DFT results

trigonal Ca3S2Te (space group P-3m1), -2.25% equibiaxial strain in (0001), other strain components zero by r2SCAN+D4 -> strain energy 11.26 meV atom⁻¹, average in-plane normal stress (+ tensile, − compressive) -3.141 GPa
tetragonal Y3Ru2Au intermetallic (space group P4/mmm), +3% [100] uniaxial strain by DFT (PBEsol) (remark: doubtful) -> strain energy 7.010 meV atom⁻¹
10H-ZnS, ε_biax = +1.5% in the (11-20) plane by r2SCAN meta-GGA -> strain energy 3.858 meV atom⁻¹, average in-plane normal stress (+ tensile, − compressive) 2.104 GPa
rhombohedral calcium mercury chloride CaHgCl2 (space group R-3m), shear strain of +1.12% between the [0001] and [11-20] directions by r2SCAN meta-GGA -> strain energy 0.026 meV atom⁻¹, stress in shear 0.022 GPa
hexagonal LaRh2Zn3 intermetallic (space group P6/mmm), -1% [1-100] uniaxial strain by PET-MAD-S 1.6 (machine-learned potential) -> strain energy 0.283 meV atom⁻¹, uniaxial tensile stress (negative in compression) -0.528 GPa
beta-cristobalite-type GeO2 (space group I-42d), +1.2% [001] uniaxial strain by r2SCAN-L -> strain energy 0.117 meV atom⁻¹, uniaxial tensile stress (negative in compression) 0.308 GPa
orthorhombic GeSi3 (space group Cmcm), ε_biax = -0.75% in the (001) plane by DFT (PBEsol) -> strain energy 1.432 meV atom⁻¹, average in-plane normal stress (+ tensile, − compressive) -1.492 GPa
orthorhombic cesium cadmium sulfide Cs2CdS2 (space group Ibam), ε_biax = -1.6% in the (010) plane by MS1 -> strain energy 2.582 meV atom⁻¹, average in-plane normal stress (+ tensile, − compressive) -0.641 GPa
tetragonal B2NP (space group P-4m2), ε_biax = -1% in the (001) plane by DFT (PBEsol) -> strain energy 2.851 meV atom⁻¹, average in-plane normal stress (+ tensile, − compressive) -5.185 GPa
orthorhombic LuScTe2BrCl (space group Pmm2), ε_biax = +3% in the (001) plane by DFT-LDA -> strain energy 15.45 meV atom⁻¹, average in-plane normal stress (+ tensile, − compressive) 2.834 GPa
tetragonal titanium iridium cobalt germanide TiIrCoGe (space group I-4m2), -1% [001] uniaxial strain by DFT (PBEsol) -> strain energy 1.072 meV atom⁻¹, uniaxial tensile stress (negative in compression) -2.632 GPa
tetragonal Zn2SnGeN4 (space group I-4), -0.5% [001] uniaxial strain by r2SCAN meta-GGA -> strain energy 0.127 meV atom⁻¹, uniaxial tensile stress (negative in compression) -0.653 GPa
monoclinic GaAl3As3Sb (space group Cm), ε_biax = -1% in the (100) plane by WC -> strain energy 2.290 meV atom⁻¹, average in-plane normal stress (+ tensile, − compressive) -1.513 GPa
tetragonal lithium lanthanum aluminum oxide Li2LaAlO4 (space group I-42m), ε_biax = +1.6% in the (110) plane by DFT-LDA -> strain energy 2.971 meV atom⁻¹, average in-plane normal stress (+ tensile, − compressive) 2.862 GPa
rhombohedral Mo2Cr3Fe intermetallic (space group R-3m), -3% [11-20] uniaxial strain by PET-OMat-S (machine-learned potential) -> strain energy 8.368 meV atom⁻¹, uniaxial tensile stress (negative in compression) -7.195 GPa
rhombohedral In2Al3As2Sb3 (space group R3m), ε_biax = -4.5% in the (0001) plane by DFT (PBEsol) -> strain energy 45.40 meV atom⁻¹, average in-plane normal stress (+ tensile, − compressive) -5.939 GPa
tetragonal KNa4CuO2Se (space group P4/mmm), -3% [001] uniaxial strain by r2SCAN meta-GGA -> strain energy 5.760 meV atom⁻¹, uniaxial tensile stress (negative in compression) -3.128 GPa
tetragonal potassium cadmium tin sulfide K2CdSnS4 (space group I-42m), +1.5% equibiaxial strain in (110), other strain components zero by r2SCAN meta-GGA -> strain energy 2.618 meV atom⁻¹, average in-plane normal stress (+ tensile, − compressive) 1.054 GPa
trigonal InSiTe3 (space group P-31m), uniaxial [1-100] strain of -2.4%, laterally clamped by rVV10 -> strain energy 4.287 meV atom⁻¹, uniaxial tensile stress (negative in compression) -1.839 GPa
wurtzite-kesterite Cu2ZnSiS4, -2% [100] uniaxial strain by DFT (PBEsol) -> strain energy 3.374 meV atom⁻¹, uniaxial tensile stress (negative in compression) -3.071 GPa
orthorhombic Cd2Zn2S3Se (space group Cmm2), +3.6% [010] uniaxial strain by BEEF-vdW -> strain energy 5.223 meV atom⁻¹, uniaxial tensile stress (negative in compression) 2.008 GPa
triclinic Cu2HgBrCl2I (space group P1), +1.6% equibiaxial strain in (001), other strain components zero by r2SCAN meta-GGA -> strain energy 1.982 meV atom⁻¹, average in-plane normal stress (+ tensile, − compressive) 0.690 GPa
Cs2OsO2F4 (space group C2/m), +1.2% uniaxial strain along [001] by r2SCAN meta-GGA -> strain energy 0.194 meV atom⁻¹, uniaxial tensile stress (negative in compression) 0.270 GPa
Nb3WO8 (space group Pm-3m), +2.4% uniaxial strain along [111] by SevenNet-l3i5 (machine-learned potential) -> strain energy 1.680 meV atom⁻¹, uniaxial tensile stress (negative in compression) 2.181 GPa
trigonal indium gallium aluminum arsenide InGa2Al3As6 (space group P3m1), ε_biax = +4.5% in the (0001) plane by DFT (PBEsol) -> strain energy 41.37 meV atom⁻¹, average in-plane normal stress (+ tensile, − compressive) 5.775 GPa
Cd4S3Te (space group Cm), -1.5% uniaxial strain along [100] by N12 -> strain energy 1.100 meV atom⁻¹, uniaxial tensile stress (negative in compression) -0.730 GPa
tetragonal Ag2Au intermetallic (space group I4/mmm), ε_biax = +1% in the (001) plane by EAM (force field) -> strain energy 0.960 meV atom⁻¹, average in-plane normal stress (+ tensile, − compressive) 0.880 GPa
tetragonal zirconium tantalum silicide ZrTaSi (space group I4/mmm), shear strain of +1.5% between the [001] and [100] directions by PET-MAD-S 1.6 (machine-learned potential) -> strain energy 0.961 meV atom⁻¹, stress in shear 1.167 GPa
rhombohedral La2SeF2Cl2 (space group R-3m), +2.4% [1-100] uniaxial strain by r2SCAN+D3(BJ) -> strain energy 3.807 meV atom⁻¹, uniaxial tensile stress (negative in compression) 2.205 GPa
ferroelectric LiTaO3, ε_biax = +1.5% in the (0001) plane by DFT (PBEsol) -> strain energy 2.913 meV atom⁻¹, average in-plane normal stress (+ tensile, − compressive) 3.317 GPa
trigonal WSSe (space group P-3m1), -2.4% equibiaxial strain in (0001), other strain components zero by r2SCAN+D3(BJ) -> strain energy 20.59 meV atom⁻¹, average in-plane normal stress (+ tensile, − compressive) -7.398 GPa
K4Cu4SeS3 (space group Imm2), +2.4% biaxial strain in the (010) plane by N12 -> strain energy 9.537 meV atom⁻¹, average in-plane normal stress (+ tensile, − compressive) 2.989 GPa